DFT results

Ga4AlAs3N2 in C2, No. 5, at 12 GPa by PET-OMAD-S (machine-learned potential) => softest optical mode frequency at q = 0 (negative if unstable) 102.4 1/cm
ZrTiCo2Cu2In2 in P-4m2, -0.8% biaxial strain in the (110) plane by PET-MAD-S 1.6 (machine-learned potential) => softest optical mode frequency at q = 0 (negative if unstable) 48.05 1/cm
CaCrBr5Cl in P1, No. 1 by rVV10 => softest optical mode frequency at q = 0 (negative if unstable) 34.57 1/cm
BaPdAlGa in R3m by GGA-PBEsol => softest optical mode frequency at q = 0 (negative if unstable) 68.05 1/cm
CdMg2S2Se in Imm2, No. 44 by PET-OMat-S (machine-learned potential) => softest optical mode frequency at q = 0 (negative if unstable) 64.64 1/cm
ZnB2GeO6 in R-3, No. 148 by r²SCAN => softest optical mode frequency at q = 0 (negative if unstable) 174.1 1/cm, average high-frequency dielectric constant 3.467, long-wavelength refractive index n_∞ averaged over polarisation directions 1.862, signed birefringence (n_ε − n_ω) -0.111
HfPtNiZn in F-43m, No. 216 by PET-OMat-S (machine-learned potential) => softest optical mode frequency at q = 0 (negative if unstable) 95.09 1/cm
Pb3SnSeTe3 in P4/mmm, No. 123, under biaxial strain of +1% in the (001) plane by optB88-vdW => softest optical mode frequency at q = 0 (negative if unstable) -60.80 1/cm